Relaxed structures from a DFT study of interstitial C at the coincidence interface of C54 TiSi2(001) with two sheets of graphene

They can include metastable forms and reference structures, such as a clean host or a free molecule. Learned potentials proposed many of the starting structures, and made any amorphous part.

A slab (C48Si42Ti21), relaxed in r2SCAN+rVV10 with the first 33 atoms held:
111
Lattice="7.103 4.1253 0 -7.1453 4.1253 0 0 0 32.85" pbc="T T F"
C 0.373 1.12 9.804
C -0.817 1.809 9.791
C 1.558 1.809 9.846
C -0.826 3.184 9.804
C 1.55 3.184 9.85
C 3.924 3.184 9.816
C -2.015 3.872 9.819
C 0.36 3.873 9.82
C 2.735 3.872 9.849
C 5.109 3.873 9.774
C -2.023 5.246 9.799
C 0.351 5.247 9.805
C 5.1 5.247 9.793
C -3.213 5.934 9.832
C -0.837 5.934 9.768
C -0.845 7.309 9.757
C 0.34 7.997 9.791
C -3.199 3.184 9.867
C -4.39 3.873 9.879
C -4.398 5.246 9.863
C 2.726 5.246 9.866
C 1.536 5.935 9.852
C 3.912 5.934 9.851
C 1.527 7.309 9.851
Ti 0.351 2.51 13.166
Si -1.908 3.836 13.214
Si 2.838 3.839 13.213
Si -4.543 5.298 13.215
Si 0.211 5.307 13.21
Si 4.976 5.291 13.208
Ti -2.051 6.631 13.166
Ti 2.7 6.632 13.16
Si 0.426 7.975 13.204
C 0.312 1.126 6.487
C -2.071 2.5 6.492
C 0.304 2.5 6.49
C 2.679 2.5 6.504
C -3.26 3.189 6.507
C -0.886 3.189 6.486
C 1.489 3.189 6.501
C 3.864 3.189 6.493
C -5.643 4.563 6.501
C -3.269 4.563 6.504
C -0.894 4.563 6.482
C 1.481 4.563 6.5
C 3.856 4.563 6.495
C 6.23 4.563 6.475
C -4.458 5.251 6.508
C -2.083 5.251 6.486
C 0.291 5.251 6.486
C 2.666 5.251 6.507
C 5.041 5.251 6.484
C -2.092 6.625 6.479
C 0.283 6.625 6.482
C 2.658 6.625 6.511
C -0.907 7.314 6.471
C 1.468 7.314 6.501
Si 1.555 1.844 15.323
Si -0.859 3.171 15.323
Si 3.89 3.173 15.323
Ti -3.225 4.569 15.273
Ti 1.524 4.571 15.278
Ti 6.274 4.568 15.286
Si -0.841 5.966 15.324
Si 3.909 5.964 15.315
Si 1.491 7.299 15.316
Si -0.798 1.823 17.447
Si -3.257 3.185 17.436
Ti -5.6 4.571 17.44
Ti -0.849 4.567 17.448
Ti 3.9 4.569 17.441
Si -3.196 5.95 17.446
Si 1.554 5.956 17.449
Si 1.494 3.19 17.454
Si -0.896 7.309 17.453
Si 0.329 1.119 19.568
Ti -2.029 2.512 19.553
Ti 2.727 2.511 19.57
Si -4.376 3.902 19.551
Si 0.372 3.902 19.586
Si 5.125 3.9 19.561
Si -2.075 5.235 19.569
Si 2.674 5.227 19.561
Ti 0.327 6.625 19.582
Ti 0.346 2.498 21.706
Si -1.988 3.906 21.694
Si 2.765 3.918 21.734
Si -4.435 5.218 21.683
Si 0.298 5.235 21.748
Si 5.03 5.229 21.673
Ti -2.039 6.631 21.683
Ti 2.687 6.63 21.655
Si 0.339 8.024 21.698
Si -3.148 1.992 23.734
Si 1.638 1.876 23.813
Si -5.529 3.258 23.784
Ti 6.26 4.591 23.822
Si -0.858 3.127 23.86
Si 3.935 3.096 23.885
Ti -3.19 4.609 23.867
Ti 1.534 4.579 23.917
Si -0.882 5.994 23.898
Si 3.6 4.746 25.64
Si 0.805 6.3 25.77
Si 1.263 2.995 25.901
Ti -0.962 4.43 25.972
Ti -5.651 4.604 25.966
Si -0.892 1.763 26.127
Si -3.374 3.245 26.078
Ti 5.649 3.287 26.135
Si -3.329 5.636 26.358

A slab (C49Si42Ti21), relaxed in r2SCAN+rVV10 with the first 33 atoms held:
112
Lattice="7.103 4.1253 0 -7.1453 4.1253 0 0 0 32.85" pbc="T T F"
C 0.373 1.12 9.804
C -0.817 1.809 9.791
C 1.558 1.809 9.846
C -0.826 3.184 9.804
C 1.55 3.184 9.85
C 3.924 3.184 9.816
C -2.015 3.872 9.819
C 0.36 3.873 9.82
C 2.735 3.872 9.849
C 5.109 3.873 9.774
C -2.023 5.246 9.799
C 0.351 5.247 9.805
C 5.1 5.247 9.793
C -3.213 5.934 9.832
C -0.837 5.934 9.768
C -0.845 7.309 9.757
C 0.34 7.997 9.791
C -3.199 3.184 9.867
C -4.39 3.873 9.879
C -4.398 5.246 9.863
C 2.726 5.246 9.866
C 1.536 5.935 9.852
C 3.912 5.934 9.851
C 1.527 7.309 9.851
Ti 0.351 2.51 13.166
Si -1.908 3.836 13.214
Si 2.838 3.839 13.213
Si -4.543 5.298 13.215
Si 0.211 5.307 13.21
Si 4.976 5.291 13.208
Ti -2.051 6.631 13.166
Ti 2.7 6.632 13.16
Si 0.426 7.975 13.204
C -0.85 0.57 6.475
C -2.04 1.259 6.484
C 0.335 1.258 6.486
C -4.423 2.633 6.508
C -2.048 2.633 6.491
C 0.327 2.633 6.49
C 2.702 2.633 6.5
C -5.612 3.321 6.498
C -3.237 3.321 6.504
C -0.863 3.321 6.486
C 1.512 3.321 6.499
C 3.887 3.321 6.489
C -5.621 4.695 6.498
C -3.246 4.695 6.5
C -0.871 4.695 6.481
C 1.504 4.695 6.498
C 3.878 4.695 6.493
C -4.436 5.384 6.504
C -2.061 5.384 6.483
C 0.314 5.384 6.484
C 2.689 5.384 6.504
C -2.069 6.758 6.476
C 0.306 6.758 6.481
C -0.884 7.446 6.471
Si 1.554 1.843 15.325
Si -0.862 3.17 15.324
Si 3.89 3.171 15.321
Ti -3.227 4.568 15.273
Ti 1.525 4.57 15.277
Ti 6.273 4.569 15.288
Si -0.842 5.963 15.323
Si 3.911 5.967 15.315
Si 1.49 7.301 15.316
Si -3.267 3.187 17.442
Ti -5.601 4.572 17.444
Ti -0.849 4.565 17.45
Ti 3.895 4.57 17.434
Si -3.193 5.95 17.443
Si -0.805 1.825 17.453
Si 1.493 3.191 17.451
Si 1.554 5.954 17.45
Si -0.896 7.309 17.451
Si 5.12 3.906 19.55
Si 0.326 1.126 19.577
Ti -2.038 2.517 19.558
Ti 2.724 2.503 19.565
Si -4.379 3.911 19.573
Si 0.37 3.888 19.594
Si -2.08 5.227 19.566
Si 2.669 5.227 19.563
Ti 0.324 6.623 19.575
Ti 0.351 2.503 21.748
Si -6.732 3.901 21.677
Si -2.035 3.909 21.716
Si 2.765 3.888 21.719
Si 0.302 5.23 21.731
Si 5.043 5.241 21.658
Si -4.434 5.262 21.747
Ti -2.043 6.637 21.658
Ti 2.694 6.622 21.678
Ti -0.776 0.508 23.763
Si 3.983 3.283 23.807
Si 3.874 5.859 23.806
Si -0.893 5.979 23.829
Si 1.474 7.297 23.805
Si 1.607 1.884 23.927
Si -0.914 3.189 23.867
Ti -3.271 4.532 23.923
Ti 1.517 4.543 23.891
Si -0.849 1.859 25.941
Si 0.884 6.099 25.9
Si -1.385 7.338 25.862
Ti 3.311 2.413 26.046
Si -3.089 2.817 25.997
Ti -5.692 4.514 25.956
Ti -1.267 4.647 25.97
Si 2.906 4.892 26.17
C -3.48 4.57 26.253
Si 0.975 3.282 26.467

A slab (C48Si42Ti21), relaxed in r2SCAN+rVV10 with the first 33 atoms held:
111
Lattice="7.103 4.1253 0 -7.1453 4.1253 0 0 0 32.85" pbc="T T F"
C 0.373 1.12 9.804
C -0.817 1.809 9.791
C 1.558 1.809 9.846
C -0.826 3.184 9.804
C 1.55 3.184 9.85
C 3.924 3.184 9.816
C -2.015 3.872 9.819
C 0.36 3.873 9.82
C 2.735 3.872 9.849
C 5.109 3.873 9.774
C -2.023 5.246 9.799
C 0.351 5.247 9.805
C 5.1 5.247 9.793
C -3.213 5.934 9.832
C -0.837 5.934 9.768
C -0.845 7.309 9.757
C 0.34 7.997 9.791
C -3.199 3.184 9.867
C -4.39 3.873 9.879
C -4.398 5.246 9.863
C 2.726 5.246 9.866
C 1.536 5.935 9.852
C 3.912 5.934 9.851
C 1.527 7.309 9.851
Ti 0.351 2.51 13.166
Si -1.908 3.836 13.214
Si 2.838 3.839 13.213
Si -4.543 5.298 13.215
Si 0.211 5.307 13.21
Si 4.976 5.291 13.208
Ti -2.051 6.631 13.166
Ti 2.7 6.632 13.16
Si 0.426 7.975 13.204
C 0.348 1.125 6.485
C -2.035 2.499 6.491
C 0.34 2.499 6.489
C 2.715 2.499 6.502
C -3.224 3.188 6.505
C -0.85 3.188 6.485
C 1.525 3.188 6.499
C 3.9 3.188 6.491
C -5.607 4.562 6.498
C -3.233 4.562 6.502
C -0.858 4.562 6.481
C 1.517 4.562 6.498
C 3.892 4.562 6.493
C 6.266 4.562 6.473
C -4.422 5.25 6.506
C -2.047 5.25 6.485
C 0.327 5.25 6.484
C 2.702 5.25 6.504
C 5.077 5.25 6.483
C -2.056 6.624 6.477
C 0.319 6.624 6.48
C 2.694 6.624 6.508
C -0.871 7.313 6.47
C 1.504 7.313 6.498
Si -3.192 1.842 15.315
Si 1.555 1.845 15.325
Si -0.86 3.171 15.324
Si 3.891 3.173 15.321
Ti -3.226 4.569 15.273
Ti 1.525 4.573 15.278
Ti 6.274 4.57 15.288
Si -0.842 5.966 15.324
Si 1.49 7.303 15.317
Si -3.261 3.19 17.441
Ti -5.601 4.575 17.446
Ti -0.846 4.567 17.448
Ti 3.901 4.57 17.436
Si -3.193 5.951 17.439
Si 1.552 5.957 17.45
Si -0.799 1.828 17.452
Si 1.494 3.193 17.45
Si -0.893 7.31 17.454
Si 0.324 1.126 19.582
Ti -2.035 2.506 19.558
Ti 2.722 2.508 19.561
Si -4.375 3.914 19.563
Si 0.365 3.892 19.595
Si 5.125 3.906 19.557
Si -2.076 5.231 19.556
Si 2.675 5.235 19.55
Ti 0.33 6.628 19.587
Ti 0.357 2.501 21.74
Si -6.757 3.92 21.711
Si -2.004 3.909 21.674
Si 2.744 3.908 21.695
Si 0.321 5.225 21.737
Si 5.035 5.232 21.693
Si -4.455 5.258 21.707
Ti -2.022 6.626 21.664
Ti 2.686 6.632 21.66
Si 3.88 3.107 23.704
Si -3.157 1.984 23.752
Si -0.91 3.186 23.845
Ti -3.228 4.583 23.826
Si 1.503 7.306 23.808
Ti 1.549 4.533 23.908
Ti 6.257 4.585 23.863
Si -0.892 5.962 23.878
Si 1.589 1.841 23.952
Si 3.853 4.712 25.647
Si 1.418 6.1 25.906
Si -0.918 1.972 25.957
Ti 3.631 2.159 26.024
Ti -5.842 4.496 26.009
Ti -0.869 4.537 25.997
Si -0.928 7.126 26.066
Si -3.356 3.674 26.224
Si 1.254 3.012 26.275
